With DFT-PBEsol, we obtain for Cd4SnTe5 (I4/mmm, tetragonal) a density of electronic states g(E) within roughly 0.2 eV on either side of the Fermi level of 0.315 states/eV per atom.
With DFT (LDA), we obtain for Sc2HfN (Immm, orthorhombic) ((001) biaxial strain, ε = +1.2%) a density of electronic states g(E) within roughly 0.2 eV on either side of the Fermi level of 0.881 states/eV per atom and an average electron speed at the Fermi level of 2.663 10⁵ m/s.